Simulation summary

When a (001)-oriented surface of orthorhombic V3CrMn (space group Cmcm, no. 63) (6.1 Å slab) is calculated with r²SCAN-L (remark: doubtful: it includes the strain energy of another functional's geometry), the surface energy γ is 3.07 J/m2. We ran EAM (force field) on a (110)-oriented surface of tetragonal Fe5PtPd4 (space group P4/mmm, no. 123) (7.6 Å slab) and found that its surface energy γ is 1.89 J/m2. We ran PET-MAD-S 1.6 (machine-learned potential) on a (100)-oriented surface of triclinic AuSbS2 (space group P-1, no. 2) (10.7 Å slab) and found that its surface energy γ is 0.18 J/m2. When a (11-20)-oriented surface of hexagonal CaHgO2 (space group P6_3/mmc, no. 194) (7.1 Å slab) is calculated with HISS (remark: doubtful: it includes the strain energy of another functional's geometry), the surface energy γ is 0.60 J/m2. When the (100) surface of Sr2BeP2 (space group Cmc21) (7.9 Å film) is calculated with PBEsol, the surface energy γ is 1.00 J/m2. When a (010)-oriented surface of monoclinic ordered YSc0.5Ga0.5N2 (space group C2/m, no. 12) (6.5 Å slab) is calculated with MACE-MPA-0+D3(BJ) (machine-learned potential), the surface energy γ is 2.00 J/m2. We ran r2SCAN on a (100)-oriented surface of orthorhombic HfWTi2O8 (space group Cmmm, no. 65) (9.9 Å slab) and found that its surface energy γ is 1.15 J/m2. When a (010)-oriented surface of monoclinic Ca3Sc2HfAs6 (space group C2/m, no. 12) (11.8 Å slab) is calculated with PBEsol, the surface energy γ is 0.88 J/m2. When the (101) surface of LaCr2P2 (space group I4/mmm) (3.6 Å film) is calculated with PET-OMat-S (machine-learned potential), the surface energy γ is 1.41 J/m2. When a (100)-oriented surface of tetragonal Pt4Ag5 (space group I4/mmm, no. 139) (8.5 Å slab) is calculated with PET-OMAD-S (machine-learned potential), the surface energy γ is 1.49 J/m2. When a (001)-oriented surface of monoclinic La8PdSn2 (space group C2/m, no. 12) (12.9 Å slab) is calculated with AM05 (remark: doubtful: it includes the strain energy of another functional's geometry), the surface energy γ is 1.02 J/m2. We ran SevenNet-l3i5 (machine-learned potential) on a (010)-oriented surface of orthorhombic Au3In2Bi (space group Cmcm, no. 63) (3.8 Å slab) and found that its surface energy γ is 0.34 J/m2. When a (10-10)-oriented surface of trigonal Mo2CrRuN4 (space group P-3m1, no. 164) (7.3 Å slab) is calculated with PBEsol (remark: doubtful: the reference from which the result counts may be unsound), the surface energy γ is 1.92 J/m2. When a (100)-oriented surface of orthorhombic MgSnN2 (space group Pna2_1, no. 33) (14.8 Å slab) is calculated with HSE06, the surface energy γ is 1.77 J/m2. When a (100)-oriented surface of tetragonal LaPdAgSn2 (space group P4/nmm, no. 129) (9.1 Å slab) is calculated with rMS-RPBEl (remark: doubtful: it includes the strain energy of another functional's geometry), the surface energy γ is 0.96 J/m2. We ran HSE12 on a (100)-oriented surface of tetragonal YMn2Si2 (space group I4/mmm, no. 139) (7.7 Å slab) (remark: doubtful: it includes the strain energy of another functional's geometry) and found that its surface energy γ is 1.69 J/m2. We ran PET-MAD-S 1.6 (machine-learned potential) on a (010)-oriented surface of monoclinic CaMgCu (space group P2_1/c, no. 14) (8.5 Å slab) and found that its surface energy γ is 0.77 J/m2. We ran BEEF-vdW on a (100)-oriented surface of tetragonal ordered ZnSn0.5Ge0.5As2 (space group I-4, no. 82) (8.6 Å slab) (remark: doubtful: it includes the strain energy of another functional's geometry) and found that its surface energy γ is 0.75 J/m2. When the (110) surface of Cu2O3 (space group Fdd2) (3.7 Å film) is calculated with PBEsol, the surface energy γ is 1.54 J/m2. We ran PET-OMat-S (machine-learned potential) on a (100)-oriented surface of tetragonal HfNb2Si2 (space group P4/mbm, no. 127) (3.4 Å slab) and found that its surface energy γ is 2.54 J/m2. When a (110)-oriented surface of tetragonal Zr4CN (space group I4_1md, no. 109) (5.4 Å slab) is calculated with r2SCAN, the surface energy γ is 2.33 J/m2. We ran MACE-MPA-0 (machine-learned potential) on a (110)-oriented surface of monoclinic K2VBr6 (space group C2/m, no. 12) (11.7 Å slab) and found that its surface energy γ is 0.01 J/m2. When the (110) surface of HfPd4Au4 (space group I4/mmm) (12.2 Å film) is calculated with PBEsol, the surface energy γ is 1.34 J/m2. When a (100)-oriented surface of tetragonal Zr2AgAl2 (space group P4/mbm, no. 127) (13.2 Å slab) is calculated with PBEsol, the surface energy γ is 1.97 J/m2. We ran r2SCAN on a (010)-oriented surface of orthorhombic Zr5In (space group Cmmm, no. 65) (20.4 Å slab) and found that its surface energy γ is 1.79 J/m2. We ran vdW-DF2 on the (010) surface of Mg2NiGa3 (space group Cmcm) (12.7 Å film) (remark: doubtful: it includes the strain energy of another functional's geometry) and found that its surface energy γ is 0.63 J/m2. When a (11-20)-oriented surface of trigonal BaRhO6I (space group P312, no. 149) (7.9 Å slab) is calculated with r2SCAN, the surface energy γ is 1.06 J/m2. We ran r2SCAN on a (001)-oriented surface of monoclinic Ca4IrPt (space group C2/c, no. 15) (10.5 Å slab) and found that its surface energy γ is 0.85 J/m2. When a (11-20)-oriented surface of hexagonal Ti4AuZnC2 (space group P-6m2, no. 187) (6.1 Å slab) is calculated with PET-OMAD-S (machine-learned potential), the surface energy γ is 2.25 J/m2. When the (100) surface of In2Al3P2As3 (space group C2) (13.6 Å film) is calculated with PET-OMAD-S (machine-learned potential), the surface energy γ is 1.00 J/m2. When a (100)-oriented surface of tetragonal Sc2Pd2Ag (space group P4/mbm, no. 127) (14.7 Å slab) is calculated with r²SCAN+SOC (remark: doubtful: it includes the strain energy of another functional's geometry), the surface energy γ is 1.48 J/m2. We ran PBEsol on the (100) surface of Rb2CdF2Cl2 (space group I4/mmm) (11.4 Å film) and found that its surface energy γ is 0.27 J/m2.